HSE06 ΔSCF on r²SCAN+rVV10 geometries run on hydroxylated monoclinic HfO2(001) surface (7.6 bridging OH/nm²), N atom (bonded to 2 H and C, and to Hf of the surface; donating an H bond to O) of intact adsorbed aniline, coverage = 0.95/nm2 (remark: its lab check passed, but had no case like this) finished: N 1s core-level binding energy (CLBE, from the surface's pre-adsorption vacuum level, aligned to one measured peak) = 405.03 eV
r²SCAN ΔSCF on r²SCAN+rVV10 geometries run on OH/NH-terminated β-Si3N4(0001) with 6.0 OH nm⁻² and 6.0 NH nm⁻², N atom (in C12H33HfN4; bonded to 2 C and Hf; one of 3 alike) of reacted Hf(NEtMe)4 (turned into C12H33HfN4 (with H from the slab, on O)), coverage = 0.67/nm2 (remark: its lab check passed, but had no case like this; the surface is metastable, as it has a lower form; other products may be lower) finished: N 1s core-level binding energy (CLBE, from the surface's pre-adsorption vacuum level, aligned to one measured peak) = 403.12 eV, XPS chemical shift of N 1s from the substrate component = 0.30 eV, initial-state contribution to the substrate-referenced nitrogen 1s binding-energy shift = 0.10 eV, relaxation contribution to the N 1s chemical shift with respect to the substrate peak = 0.20 eV